Calculated properties

| Crystal | System | Method | Remark | Result |
|---|---|---|---|---|
| the reaction N2H4* → NH2NH* + H* on Ir(111) precovered with 1.9 (MeCp) per nm² | 1.61 nm² cell | harmonic transition-state theory on rev-vdW-DF2 | this method missed its lab check on clean surfaces' barriers; any barrier to entering the layer is left out | log10 of the reaction probability per collision from the gas (300 °C, if the layer doesn't block it) -0.1 |
| N2H4* → NH2NH* + H* on Mo(110) already carrying 10.7 × 10¹⁴ O adatoms/cm² | supercell area of 1.12 nm² | harmonic transition-state theory on r²SCAN+rVV10//rev-vdW-DF2 | the same calculation in rev-vdW-DF2 missed its lab check on clean surfaces' barriers; the layer has a lower arrangement that the search missed; the barrier may be too high, as the path starts above the reactants' lowest state; any barrier to entering the layer is left out | log10 of the reaction probability per collision from the gas (300 °C, if the layer doesn't block it) 0.0 |
| reaction Ni(tmeda)Cl2* → Ni(CH3N(CH2)CH2CH2N(CH3)CH3)Cl2* + H* on Al/Ni-terminated NiAl(110) precovered with 12.2 Al per nm² | 1.64 nm² cell, tmeda: tetramethylethylenediamine | harmonic transition-state theory on RPBE//rev-vdW-DF2 | only an estimate, as no saddle converged; may be too fast, as any rise to the separated fragments isn't counted; may be bound too weakly, as this method favours another spin | log10 of the reaction probability per collision from the gas (300 °C) -9.5 |
| reaction TiCpCl3* → Ti(cyclo[CCHCHCHCH])Cl3* + H* on Si-terminated C54-TiSi2(111) precovered with 8.8 Cl per nm² | supercell area of 1.36 nm² | harmonic transition-state theory on r²SCAN+rVV10//rev-vdW-DF2 | the same calculation in rev-vdW-DF2 missed its lab check on clean surfaces' barriers; the barrier may be too high, as the path starts above the reactants' lowest state; the surface itself rearranges; counts from the reactant's rearranged layer; the top may be too high, as its layer is in a higher form than the reactant's; the search may have missed a lower arrangement of the layer; may include a further rebuilding of the surface; may be too fast, as any rise to the separated fragments isn't counted | log10 of the reaction probability per collision from the gas (300 °C, if the layer doesn't block it) -22.6 |
| N2H4* → 2 NH2* on Cl-precovered Rh(111) (6.0 Cl/nm²) | supercell area of 1.01 nm² | harmonic transition-state theory on RPBE//rev-vdW-DF2 | the barrier may be too low, as DFT didn't follow the whole path; any barrier to entering the layer is left out | log10 of the reaction probability per collision from the gas (300 °C, if the layer doesn't block it) -3.3 |
| Al(C2H5)3* → Al(C2H5)2* + C2H5* on C2H5-precovered, Al-terminated θ-CuAl2(001) (4.1 C2H5/nm²) | supercell area of 1.46 nm² | harmonic transition-state theory on r²SCAN+rVV10//rev-vdW-DF2 | the same calculation in rev-vdW-DF2 missed its lab check on clean surfaces' barriers; the layer rearranges into a higher form than its reference, and a lower one may exist; getting through the layer probably has a higher barrier; may be too fast, as any rise to the separated fragments isn't counted | log10 of the reaction probability per collision from the gas (300 °C, if the layer doesn't block it) -5.1 |
| reaction Ru(EtCp)(dmpd)* → Ru(CH3C(CH)CHC(CH2)CH3)(EtCp)* + H* on Ru(0001) precovered with 0.6 (EtCp) per nm² | 1.59 nm² cell, dmpd: 2,4-dimethylpentadienyl | harmonic transition-state theory on r²SCAN+rVV10//rev-vdW-DF2 | the same calculation in rev-vdW-DF2 missed its lab check on clean surfaces' barriers; any barrier to entering the layer is left out; may be too fast, as any rise to the separated fragments isn't counted | log10 of the reaction probability per collision from the gas (300 °C, if the layer doesn't block it) 0.0 |
| reaction Si2H6* → 2 SiH3* on Si-terminated tetragonal MoSi2(112) precovered with 7.3 O per nm² | supercell area of 1.24 nm² | harmonic transition-state theory on optB88-vdW//rev-vdW-DF2 | the same calculation in rev-vdW-DF2 missed its lab check on clean surfaces' barriers; the layer has a lower arrangement that the search missed; the surface itself rearranges; counts from the reactant's rearranged layer; may include a further rebuilding of the surface; any barrier to entering the layer is left out; DFT didn't follow the whole path | log10 of the reaction probability per collision from the gas (300 °C, if the layer doesn't block it) -3.5 |
| the reaction Al(C2H5)2I* → Al(C2H5)2* + I* on Al-terminated γ-TiAl(110) | - | harmonic transition-state theory on RPBE//rev-vdW-DF2 | no saddle was found on the path; a reactant or product has no intact minimum; further bonds break past the saddle | log10 of the reaction probability per collision from the gas (300 °C) -2.7 |
| reaction CoCp2* → Co(cyclo[CCHCHCHCH])(Cp)* + H* on Co/Si-terminated CoSi(100) precovered with 20.5 Co per nm² | supercell area of 1.56 nm² | harmonic transition-state theory on optB88-vdW//rev-vdW-DF2 | the same calculation in rev-vdW-DF2 missed its lab check on clean surfaces' barriers; may be too fast, as any rise to the separated fragments isn't counted | log10 of the reaction probability per collision from the gas (300 °C) 0.0 |
| reaction Si3H8* → SiH3SiHSiH3* + H* on Ru/Si-terminated CsCl-type RuSi(110) precovered with 1.2 dmbd per nm² | 1.7 nm² cell, dmbd: 2,3-dimethylbutadiene | harmonic transition-state theory on rev-vdW-DF2 | this method missed its lab check on clean surfaces' barriers; the surface itself rearranges | log10 of the reaction probability per collision from the gas (300 °C, if the layer doesn't block it) 0.0 |